Simulation summary

[TASK on r2SCAN geometries] β-Ga2O3 (C2/m) with Re on 8.33% of the Ga sites (3.2×10²¹ cm⁻³), periodic array of neutral dopants, site beside 6 O, at the undoped r2SCAN lattice, no spin-orbit coupling (remark: not checked against measurements): theoretical mean energy of the majority-spin Re d level in the gap relative to the VBM = 3.06 eV, theoretical low-energy edge of the majority-spin rhenium d level in the forbidden gap, referenced to the valence band top = 2.79 eV, theoretical highest energy of the majority-spin Re d-like gap state above the top of the valence band = 3.37 eV, occupation of the in-gap Re d level in the majority-spin channel = 100 %, fraction on Re of the majority-spin Re d level in the gap = 79 %